Simulation summary

tetragonal Ru-Al compound Ru$_2$Al$_3$ (space group I4/mmm, No. 139), O at a vacancy of Ru near Ru on Al's site, replacing one 2a Al atom / r2SCAN (remark: not checked against measurements) / formation energy relative to that of interstitial O next to a vacancy of Al, vacancy on the 2an Al site -1.40 eV